{"formula": "tetragonal PtTi2V", "sg": "P4/mmm, No. 123", "xc": "GGA-PBEsol", "elastic stiffness constant C13 [GPa]": 139.9, "elastic stiffness constant C33 [GPa]": 277.3, "elastic stiffness constant C44 [GPa]": 86.96, "ħω_p (directional average) [eV]": 5.068, "intraband plasma energy for polarisation parallel to the basal plane [eV]": 5.478, "intraband plasma energy for polarisation parallel to the c axis [eV]": 4.128}
{"formula": "triclinic AgInTe5Zn3", "sg": "P1, No. 1", "xc": "MACE-MPA-0 (machine-learned potential)", "mean atomic volume [Å³ per atom]": 31.8}
{"formula": "tetragonal AuGaSe2", "sg": "I-42m, No. 121", "xc": "r²SCAN", "m_h* (harmonic average over directions) [m_e]": 0.543}
{"formula": "MgCd4Se2Te3", "sg": "R3m", "case": "at 6 GPa", "xc": "HSE", "lowest zone-center optical phonon frequency (negative if imaginary) [cm-1]": 15.02}
{"formula": "tetragonal GaIrMg", "sg": "I4mm, No. 107", "case": "(001) biaxial strain, ε = +2%", "xc": "HSE", "lowest zone-center optical phonon frequency (negative if imaginary) [cm-1]": 160.5}
{"formula": "monoclinic Ba2PbSSe3Sn", "sg": "Pm, No. 6", "case": "+1% [001] uniaxial strain", "xc": "GGA-PBEsol", "maximum first-shell bond length around selenium [Å]": 3.264, "strain averaged over the two transverse directions [%]": -0.338}
{"formula": "hexagonal Al3RhSc3Sn2", "sg": "P-62m, No. 189", "xc": "r²SCAN", "intrinsic resistivity at 300 K [micro-ohm cm]": 33.1}
{"formula": "cubic Au2GeZn", "sg": "Fm-3m, No. 225", "xc": "MACE-MPA-0 (machine-learned potential)", "mean atomic volume [Å³ per atom]": 17.7}